rhombohedral In$_4$AlP$_4$Sb (space group #160) was studied in GFN1-xTB (tight binding) (remark: without LO-TO splitting), where its highest-frequency Γ mode without LO–TO splitting equals 372 cm^-1.